Computed values

BaAg2BiAs (space group P4/nmm, No. 129)
functional: DFT-PBEsol
unit-cell edge length a: 4.683 Å
unit cell dimension c: 11.51 Å
ρ_calc: 8.378 g/cc
average nearest-neighbour interatomic distance: 2.844 Å
closest atom–atom distance: 2.538 Å